DFT results

compound & symmetry & case & theory & remark & QTAIM charge of the Rh atom with the defect in the 0 charge state [e] & QTAIM charge of the Rh atom with the defect in the -1 charge state [e] \\
\hline
luzonite Ga3AlAs4 & P-43m & Rh on Ga's site, an ordered alloy & r2SCAN & this charge state isn't settled & -0.02 & 0.00 \\